CuFeCr4S8 (space group F-43m, #216), transition: Curie by r2SCAN linear response -> Weiss temperature from linear-response exchange parameters -359 K, width of the magnon spectrum calculated by linear response 91 meV, spin-wave stiffness D from linear response 415 meV Å²